[PBE] Al2CS in R3m, -2.4% biaxial strain in the (0001) plane: calculated minimum direct energy gap = 1.716 eV
[PBEsol] NaLaTi2O6 in P4/mmm, no. 123: calculated minimum direct energy gap = 2.159 eV